C<sub>2</sub>CsO<sub>6</sub>Sm (space group C2/c, monoclinic), Cl<sub>O</sub>, on the 8f position with (x, y, z) = (0.09, 0.38, 0.1) by r2SCAN with HSE06 band edges (remark: 4f levels left out) → (+1/0) charge transition level above the VBM 3.35 eV, (+1/0) charge transition level below the CBM 2.70 eV, (0/−1) charge transition level above the VBM 3.69 eV, (0/−1) charge transition level below the CBM 2.35 eV